We ran a mean-field microkinetic model on r²SCAN+rVV10//rev-vdW-DF2 (worse than guessing on published processes) on Mo thermal ALD process Mo(CH2CHCHCH2)3/1,3-cyclohexadiene on Mo(110) (doses: 10 Pa for 2 s then 100 Pa for 10 s, with 5 s purges, chd: 1,3-cyclohexadiene) (remark: this model missed its lab check; the precursor already loosens a ligand as it lands; the model has no sink for the precursor's carbon, so any that stays limits growth; no growth of Mo, with solid C favoured; that may be false, as this functional puts deposition too far uphill) and found that its net Mo gain per ALD cycle at a substrate temperature of 100 °C is 0.00 atoms/nm², its net Mo gain per ALD cycle at a substrate temperature of 200 °C is 0.00 atoms/nm², its net Mo gain per ALD cycle at a substrate temperature of 300 °C is 0.00 atoms/nm² and its net Mo gain per ALD cycle at a substrate temperature of 400 °C is 0.00 atoms/nm².
When thermal ALD of MoSi2 on Si-terminated tetragonal MoSi2(112) using MoI4 and then SiH3Cl (doses: 10 Pa for 2 s then 100 Pa for 10 s, with 5 s purges) is calculated with a mean-field microkinetic model on rev-vdW-DF2 (worse than guessing on published processes) (remark: this model missed its lab check; growth from the precursor alone may be false; some by-products' volatility is assumed; no growth of MoSi2; that may be false, as this functional puts deposition too far uphill; not yet steady), the net Mo gain per ALD cycle at a substrate temperature of 100 °C is 0.00 atoms/nm², the net Si gain per ALD cycle at a substrate temperature of 100 °C is 0.00 atoms/nm², the net Mo gain per ALD cycle at a substrate temperature of 200 °C is 0.051 atoms/nm² and the net Si gain per ALD cycle at a substrate temperature of 200 °C is 0.0060 atoms/nm².